[PBEsol] triclinic Sr2Ca2MgAg (space group P-1) (remark: doubtful: the cell and its end members may not have kept one structure): excess enthalpy over a mechanical mixture of C2/m SrCaAg and C2/m SrCaMg = 15.31 meV/atom
[PET-OMat-S (machine-learned potential)] Sr4Ca4Mg3Ag (space group P1) (remark: doubtful: the cell and its end members may not have kept one structure): excess enthalpy over a mechanical mixture of C2/m SrCaAg and C2/m SrCaMg = 0.885 meV/atom